Q: What does PBEsol with spin-orbit coupling in second variation give for NiAs-type manganese monoantimonide [No. 194]?
A: The orbital magnetic moment of the most magnetic atom (PBEsol) is 0.050 μB.